1. Ta2NiIrPt2Zn2 [C222], +0.8% isotropic strain within the (001) plane: rev-vdW-DF2 DOS near E_F (about ±0.2 eV) 0.625 states/eV per atom
2. MgScCu4 [F-43m], -2% uniaxial strain along [111]: WC DOS near E_F (about ±0.2 eV) 0.529 states/eV per atom
3. Ta2Ge [I4/mcm], in the unit cell of Hf2Ge: r²SCAN DOS near E_F (about ±0.2 eV) 0.625 states/eV per atom, Drude ħω_p (rms average over x, y and z) 3.528 eV, intraband plasma energy for polarisation parallel to the basal plane 3.015 eV, bare c-axis plasma frequency ω_p,c 4.376 eV, directionally averaged resistivity–mean free path product 16.40 10⁻¹⁶ Ω m², in-plane ρ_0 × λ (⊥ c) 20.70 10⁻¹⁶ Ω m²
4. Sc3S2 [R-3m], strained +4.5% in shear between [11-20] and [0001]: r2SCAN+rVV10 DOS near E_F (about ±0.2 eV) 0.855 states/eV per atom
5. Si4C3Ge [P-43m], +3% isotropic strain within the (001) plane: MS-PBEl (remark: doubtful: the k-mesh, or the interpolation on it, may be too coarse) DOS near E_F (about ±0.2 eV) 0.123 states/eV per atom
6. Ca2IrRhN2 [Pmmm]: GGA-PBEsol DOS near E_F (about ±0.2 eV) 0.428 states/eV per atom, G_VRH 56.52 GPa, Hill Young's modulus E_H 144.7 GPa, Hill-averaged Poisson ratio 0.280, longitudinal acoustic velocity (polycrystalline average) 5.109 km s⁻¹, polycrystalline transverse sound velocity 2.822 km s⁻¹
7. Pd2AuZn3 [P4/mmm]: LDA DOS near E_F (about ±0.2 eV) 0.259 states/eV per atom
8. PdNi2InSb [P3m1], under 10 GPa: HSE12 DOS near E_F (about ±0.2 eV) 0.320 states/eV per atom
9. MgPt6Ga [P4/mmm]: GGA-PBEsol DOS near E_F (about ±0.2 eV) 0.672 states/eV per atom, G_VRH 91.55 GPa, Hill Young's modulus E_H 242.4 GPa, C11 311.5 GPa, C12 186.6 GPa, C13 188.6 GPa
10. LaIrAs [I41md]: GGA-PBEsol DOS near E_F (about ±0.2 eV) 0.572 states/eV per atom
11. DyIrSi3 [I4mm], +2% uniaxial strain along [100]: GGA-PBEsol DOS near E_F (about ±0.2 eV) 1.632 states/eV per atom, degree of spin polarisation around E_F -84.00 %, maximum atom-resolved spin moment 4.661 μB, strain energy per atom 3.486 meV/atom, uniaxial stress (tension positive) 3.244 GPa [experiment: unstrained DyIrSi3 (I4mm): ordered moment = 8.7 μB (for Dy, average moment, incommensurate modulated structure, 161Dy Mossbauer)]
12. HfNbBN [R3m]: GAM DOS near E_F (about ±0.2 eV) 0.368 states/eV per atom, Fermi velocity averaged over the Fermi surface 5.573 10⁵ m/s